DFT results

At the PBEsol on HSE06 geometries level, Ir_Al in w-aluminum nitride (charge -1, spin 3/2, about C3v symmetry, nucleus: Al with 4 N at 1.85 to 1.90 Å, 3.2 Å from the atom with the most spin, mean of 3 alike) shows a quadrupole coupling constant CQ(²⁷Al) of -2.79 MHz and a Voronoi spin population of the atom of 0.014 electrons.